DFT results

## clean W(100) surface, one impact of a neutral 25 eV He atom, at normal incidence, lateral offsets 0.93 Å from W at the top and 1.44 Å from W 1.5 Å down from the top, surface at 0 K
r²SCAN+rVV10 on r²SCAN geometries results
remark: not checked against measurements; one trajectory, not a mean
energy of the relaxed slab containing the He, plus the ejecta at rest, minus that of the untouched slab and the free projectile: 6.21 eV